At the transition-state theory on HSE06-D3(BJ)//r2SCAN+rVV10 level, the reaction Bi(CH3)3(g) → Bi(CH3)2* + CH3* (dissociative adsorption; Bi(CH3)2 goes to the P atom and CH3 to the In atom) at two bonded surface atoms (bare In and bare P) on clean InP(110) (1.47 nm² cell) (remark: r2SCAN+rVV10 missed its lab check on barriers) shows a log10 of the rate of crossing the barrier in s⁻¹ (from the gas at 1 Torr, per free site, 400 °C) of -1.4, a log10 of the rate of crossing the barrier in s⁻¹ (from the gas at 1 Torr, per free site, 550 °C) of -0.9, a log10 of the rate of crossing the barrier in s⁻¹ (from the gas at 1 Torr, per free site, 700 °C) of -0.5, a log10 of the rate constant of crossing the barrier in s⁻¹ (from the adsorbed state, 400 °C) of 2.0, a log10 of the rate constant of crossing the barrier in s⁻¹ (from the adsorbed state, 550 °C) of 3.9 and a log10 of the rate constant of crossing the barrier in s⁻¹ (from the adsorbed state, 700 °C) of 5.2.
At the r²SCAN level, an O atom (bonded to 2 In and 1 Ga; to 2 In, 1 Ga and 1 Zn without the defect; 2.37 Å from the defect) at an O vacancy (charge +2; the missing O was bonded to 4 In; nearest metals In at 2.2 Å, In at 2.4 Å, In at 2.5 Å, In at 2.7 Å and In at 3.6 Å) in amorphous In-Ga-Zn oxide (In:Ga:Zn = 4:1:1) (remark: such values missed their lab check; a learned potential made the glass) shows a quadrupole coupling C_Q of ¹⁷O of 5.13 MHz and a field-gradient asymmetry η of 0.23.
According to r2SCAN+rVV10, the band of the N-C stretch of CH3 bonded to N (mixed with the C-C stretch of CH3 bonded to C; the lower in wavenumber of 2 such; one mode per cell) at the reacting site after the step N-H* + Hf(NEtMe)4 → N-Hf(NEtMe)3* + HNEtMe on α-cristobalite SiO₂(101) surface with 4.9 NH₂/nm² (1.6 nm² surface cell) (remark: one of several forms of this termination; the product may have lower forms) has a share of the named motion in the band of 39 %.
At the rev-vdW-DF2 level, the band of the antisymmetric C-H stretch of CH3 bonded to N (the highest in wavenumber of 3 such; 2 modes per cell) at the reacting site after the step SiMe2(NMe2)2 → SiMe2(NMe2)* + NMe2* on adsorbate-free (1̄11) face of monoclinic-phase HfO₂ (1.3 nm² surface cell) (remark: not checked against measurements; the product may have lower forms) shows an infrared intensity (per cell, field normal to the surface) of 3.0 km/mol.
According to LDA, monoclinic P21/c HfO₂ co-doped with Ca (6.25%) and W (6.25%) on the cation sublattice (fully relaxed, single Hf₂₈Ca₂W₂O₆₄ SQS) (remark: not checked against measurements) has a mean optical permittivity of 5.13.
According to HSE06-D3(BJ)//r2SCAN+rVV10, the etch step F2(g) → F (on a further Ge and a further Ge) + F (on the site's own Ge), with the surface's Ge-Ge and Ge-F parted, and Ge-F formed (the first reaction of F2 near the Ge-Ge back bond of (*Ge)(*Si)GeF2; once the site has reacted with 1 F2) on (2×1) Si₀.₅Ge₀.₅(100) with one fluorine atom chemisorbed on each atom of the surface dimers (at a site with one Ge that starts bonded to F at 1.72, F at 1.78, Si at 2.40 and Ge at 2.43 Å, 1.22 nm² cell) (remark: not checked against measurements; one random arrangement of the alloy) has an adsorption energy before reaction (negative if bound) of -0.05 eV and a reaction energy (from the separated reactants to the product) of -5.18 eV.
According to LAK ΔSCF on r2SCAN geometries, an In atom (with a share of the trapped electrons; neighbours O at 2.14, 2.22, 2.27 and 2.36 Å; nearest metal In at 2.84 Å; 1.84 Å from the defect) at an O vacancy holding one H (charge -1; as H on metal; the missing O was bonded to 2 In and 1 Ga; nearest metals In at 1.8 Å, In at 1.8 Å, Ga at 2.1 Å, In at 3.1 Å and Ga at 3.2 Å) in amorphous In-Ga-Zn-O (In:Ga:Zn = 4:2:3) (remark: not checked against measurements; a learned potential made the glass; it may ionize in a larger cell; metals trap two of the electrons, and in HSE06 such forms are almost never as stable as charge +1; without the cell's charged background, about 0.2 eV higher per unit of positive charge) has a core-level In 3d binding-energy shift (relative to its element's mean in the defect-free film) of -0.16 eV.
At the r2SCAN on HSE06 geometries level, rhodium substituting for titanium (Rh_Ti) in tetragonal TiSrO₃ (q = 0, S = 1/2, approximately C1 symmetry) (remark: some of the distortion may be the host's own) shows a net spin on all the O atoms of 0.40 electrons, a net spin on all the Rh atoms of 0.60 electrons, a net spin on all the Sr atoms of 0.00 electrons and a net spin on all the Ti atoms of -0.01 electrons.
According to HSE06 on r2SCAN geometries, an H atom (neighbours Zn at 1.65 Å (which has 4 O), Ga at 1.65 Å (2 O); nearest O at 2.58 and 2.60 Å) at an O vacancy with one H 2.3 Å away (charge -1; as H on metal; the missing O was bonded to 2 In and 1 Ga; the metals nearest to the vacant site are Ga at 1.4 Å, In at 1.8 Å, In at 2.2 Å, Ga at 3.3 Å and Zn at 3.5 Å) in amorphous InGaZnO4 (cooled at 3 K/ps) (remark: such values missed their lab check, which had only other elements; a learned potential made the glass; metals trap two of the electrons, and in HSE06 such forms are almost never as stable as charge +1) has a quadrupole coupling C_Q of ²H of 0.105 MHz and a field-gradient asymmetry η of 0.10.
According to rev-vdW-DF2//r2SCAN+rVV10, the reaction 1/2 N2(g) → N(surface) on initially bare Ag(111), after adsorbing 3.5 N per nm² (0.86 nm² cell) (remark: r2SCAN+rVV10 missed its lab check; a rebuilt layer, which a real surface needn't reach) has a mean reaction energy (from zero up to this coverage) of 2.73 eV and a mean reaction energy (from 1.2 per nm² up to this coverage) of 2.66 eV.
At the PW6B95-D3(BJ)//ωB97X-D3(BJ) level, the formation of SiBr₃SiBrF₂ from SiBr₄ and SiF₂ via gas-phase insertion (remark: the same calculation in ωB97M-V missed its lab check on activation energies) shows an activation enthalpy at 298 K (from separated reactants, singlet path) of 48.2 kJ/mol.
At the RPBE on rescaled r2SCAN geometries level, interstitial fluorine (Fᵢ) in AlTi₂C [P6₃/mmc] (F₂ partial pressure of 1 bar, provided no compound precipitates) (remark: not checked against measurements; beyond the dilute limit, so only a formal value) shows a log10 of the solubility in F atoms per host atom (100 °C) of 30.2, a log10 of the solubility in F atoms per host atom (400 °C) of 14.8 and a log10 of the solubility in F atoms per host atom (800 °C) of 7.8.
According to ωB97X-D3(BJ), the Ti(OH)₂F₂ + H₂O → Ti(OH)₃F + HF protolysis transition state in the gas phase (on the singlet potential energy surface) has a Ti-F distance (breaking bond) of 2.21 Å, a Ti-F Mayer bond order (breaking bond) of 0.39, a H-O distance (breaking bond) of 1.22 Å, a H-O Mayer bond order (breaking bond) of 0.44, a Ti-O distance (forming bond) of 1.97 Å and a Ti-O Mayer bond order (forming bond) of 0.67.
At the HSE06 on r2SCAN+rVV10 geometries level, antipolar orthorhombic (Pbca) Hf0.5Zr0.5O2 with Zn on 3.12% of the cation sites and compensating vacancies on 1.56% of the O sites (clamped to the polar phase's (001) plane at -2% biaxial strain, in its own lowest orientation, one quasi-random Zr16Hf15ZnO63 cell) (remark: not checked against measurements) shows an energy relative to the polar Pca21 film of -41.0 meV per formula unit.
At the r²SCAN level, an In atom (bonded to 5 O; 3.38 Å from the defect) at an O vacancy (charge +2; the missing O was bonded to 1 In and 2 Ga; nearest metals Ga at 2.4 Å, In at 2.5 Å, Ga at 3.4 Å, In at 3.4 Å and Ga at 3.4 Å) in amorphous In-Ga-Zn-O (In:Ga:Zn = 2:3:1) (remark: such values missed their lab check, which had only other elements; a learned potential made the glass; includes a lasting rearrangement of the glass; the sign means little, as η is near 1) shows a quadrupole coupling C_Q of ¹¹⁵In of -220 MHz and a field-gradient asymmetry η of 0.92.
According to optB88-vdW//rev-vdW-DF2, the reaction CH3CH2I* → CH3CHI* + H* on Ir(111) precovered with 7.8 CO per nm² (1.03 nm² cell) (remark: the same calculation in rev-vdW-DF2 missed its lab check on clean surfaces' barriers; the barrier may be too high, as the path starts above the reactants' lowest state; the layer rearranges into a higher form than its reference, and a lower one may exist) has an energy of the transition state relative to the gas-phase reactant of 0.83 eV and an energy of the transition state less that on the clean surface, both relative to the gas of 1.14 eV.
At the r2SCAN+rVV10 level, Ti(OiPr)4 adsorbed on hydroxylated β-Ga2O3(010), with 5.8 terminal OH and 5.8 bridging OH per nm² (coverage 0.49 per nm², intact) shows a deformation energy of the surface of 1.00 eV, a deformation energy of the adsorbate of 0.99 eV, an interaction energy of the deformed adsorbate and surface of -3.99 eV and a nonlocal dispersion term of the adsorption energy of -0.99 eV.
At the HSE level, a vacant N site close to the coherent, pseudomorphic Al₀.₅Ga₀.₅N/GaN(0001) interface (N-polar (0001̄) GaN/Al₀.₅Ga₀.₅N interface 2, 1.5 Å into the Al₀.₅Ga₀.₅N, site with 2 Al and 2 Ga bonds) (remark: one site in one model) shows a net spin moment (charge state 0) of 1 μB, a shortest distance across the vacancy, Al-Ga (charge state 0) of 2.96 Å and a largest Hirshfeld spin of one atom, on Ga (charge state 0) of 0.24 μB.
At the GGA-PBEsol level, perovskite KTaO3 ((110) film at 0% biaxial strain, space group Pm-3m, pseudocubic axes a ≤ b, single domain at 0 K and fixed strain) (remark: the same calculation in r2SCAN+rVV10 missed its lab check; the soft mode is very sensitive to the pseudopotentials) shows a mean static permittivity of 315, a static permittivity normal to the film of 327, a static permittivity along a of 315, a static permittivity along b of 315 and a static permittivity along c of 316.
At the RPBE//rev-vdW-DF2 level, MoF₅ on Si-terminated Mo₃Si(110) with 7.4 Cl atoms per nm² preadsorbed (supercell area of 1.35 nm²) (remark: the same calculation in rev-vdW-DF2 missed its lab check on clean surfaces; the layer rearranges into a higher form than its reference, and a lower one may exist; it may split as it lands) shows an adsorption energy (negative if bound) of 1.13 eV.
At the r2SCAN+rVV10 level, the band of the antisymmetric C-H stretch of CH3 bonded to Si (6 modes per cell) at the reacting site before the step O-SiMe3* + TiCl4 → O-TiCl3* + SiMe3Cl (earlier: SiMe3(NMe2) binds at O-H and loses NMe2 as HNMe2) on hydroxylated α-Al₂O₃(0001) (15.3 bridging OH/nm²) (1.4 nm² surface cell) (remark: such values missed their lab check in r2SCAN+rVV10) shows a harmonic wavenumber of the band's lowest mode of 3071 cm-1 and a harmonic wavenumber of the band's highest mode of 3098 cm-1.
According to GGA-PBEsol, the band of the symmetric Ru-C stretch of CH bonded to two C and Ru (one mode per cell) at the reacting site after the step RuCp2 → C10H9Ru* + H* (RuCp2 dissociates at a C-H bond of a ring) on bare Ru(0001) (1.0 nm² cell) (remark: the product may have lower forms) has a mean length of the stretching bonds of 2.171 Å.
According to ωB97M-V//r2SCAN+rVV10, BCl₃ on the bare dimer-reconstructed (100) surface of diamond, (2×1) with symmetric dimers (molecularly adsorbed at 0.99 per nm²) (remark: the same calculation in r2SCAN+rVV10 missed its lab check; at best metastable, as a reacted form is lower in r2SCAN+rVV10) has an adsorption energy (negative if bound) of -0.52 eV.
According to LAK on r2SCAN geometries, an O atom (bonded to 4 Zn; 2.83 Å from the defect) at an O vacancy holding two H (charge 0; as two H on metals; the missing O was bonded to 3 In and 1 Zn; nearest metals In at 1.7 Å, Zn at 2.3 Å, In at 2.4 Å, In at 2.7 Å and In at 3.6 Å) in non-crystalline In-Zn oxide of metal composition In:Zn = 1:3 (remark: such values missed their lab check; a learned potential made the glass) has a quadrupole coupling C_Q of ¹⁷O of 2.57 MHz.
At the PBE0-D3(BJ)/SMD//B3LYP-D4 level, the aqueous cleavage of the Si-N bond of Si(OH)₂F-NHSiH₃ (a cluster model of silicon nitride) by the HO₂⁻ anion with its O-O bond intact (with 3 extra explicit water molecules and 1 M etchant, via an associative route) (remark: this method missed its lab check; the change with temperature is unreliable; ωB97M-V's Si-N barriers are far below those from measured etch rates) shows a log10 of the Eyring rate per bond in s⁻¹ (80 °C, 1 mol/L of etchant) of 5.8.
According to r2SCAN-D4//ωB97X-D3(BJ), the reactant complex of the gas-phase insertion SiH2I2 + GeH2 → GeH3SiHI2 (singlet) (remark: not checked against measurements) has an enthalpy at 298 K relative to the separated reactants of -57.6 kJ/mol.
At the r2SCAN+rVV10 level, ferroelectric orthorhombic (Pca2_1) Hf₀.₅Zr₀.₅O₂(111) sandwiched between short-circuited Ir(111) electrodes (6 cation planes thick, ordered alloy, fcc Ir strained to fit the film, abrupt single-domain model, polarization counted from cubic fluorite, with 1/2 F added for each outermost cation at its top interface, polarized away from the top interface, at the interface that the polarization points away from) (remark: not checked against measurements) shows an areal density of contacts from the film's Hf to the electrode's Ir of 4.4 per nm², a shortest length of contacts from the film's Hf to the electrode's Ir of 3.53 Å, a mean length of contacts from the film's Hf to the electrode's Ir of 3.59 Å, an areal density of contacts from the film's Zr to the electrode's Ir of 4.4 per nm², a shortest length of contacts from the film's Zr to the electrode's Ir of 3.67 Å and a mean length of contacts from the film's Zr to the electrode's Ir of 3.72 Å.
According to ωB97M-V//ωB97X-D3(BJ), the gas-phase ion-pair formation e⁻ + Co(NH2)(cod) → Co(cod)⁺ + NH2⁻ + e⁻ (cod: 1,5-cyclooctadiene) (remark: not checked against measurements) has a thermochemical threshold energy at 0 K of 7.79 eV.
According to LDA, GaN, layered hexagonal, buckling suppressed by constraint, cation-site dopants Sr (25%) and Ti (25%) (fully relaxed, single Ga₂₄Sr₁₂Ti₁₂N₄₈ SQS) (remark: the same calculation in HSE06 missed its lab check) has a calculated band gap (counting any defect levels) of 0.9 eV.
According to r²SCAN, an In atom (bonded to 6 O; 3.41 Å from the defect) at an O vacancy holding one H (charge +1; as H on metal; the missing O was bonded to 4 In; nearest metals In at 2.0 Å, In at 2.4 Å, In at 2.5 Å, In at 2.6 Å and In at 3.4 Å) in amorphous In₂O₃ (a-In₂O₃) (remark: not checked against measurements; a learned potential made the glass; without the cell's charged background, about 0.2 eV higher per unit of positive charge; with the core hole its sign may differ) has an initial-state In 1s binding-energy shift (relative to its element's mean in the defect-free film) of -0.46 eV and an initial-state In 1s binding-energy shift (relative to the same atom without the defect) of -0.07 eV.
At the r2SCAN on HSE06 geometries level, Mg on Si's site next to interstitial C in 4H-SiC [P63mc] (4H polytype, charge -1, spin 1/2, on the quasi-cubic site of Si, about Cs symmetry, nucleus: C with 3 Si at 1.82 Å and 1 Mg at 2.05 Å, 2.95 Å from the atom with the most spin, mean of 2 alike) (remark: in a test radical the isotropic part was over 25% off the all-electron value) shows an isotropic ¹³C hyperfine coupling a of 8.67 MHz and an axial ¹³C hyperfine coupling b (A∥ = a + 2b) of 1.46 MHz.
According to rev-vdW-DF2, Al(C₂H₅)₃ adsorbed on the C₂H₅-precovered (4.4 nm⁻²), Al/Co-terminated CoAl(110) surface (supercell area of 0.91 nm²) (remark: this method missed its lab check on clean surfaces; an adsorbed state may be short-lived; it may split as it lands; it binds differently on the clean surface) has a change in adsorption energy from the clean surface (positive if weaker) of 1.00 eV.